Calculated properties

| crystal | space group | functional | atomic volume [Å³ per atom] |
|---|---|---|---|
| Cd$_8$Zn$_{23}$CoTe$_{32}$ | P-42m, #111 | GGA-PBEsol | 29 |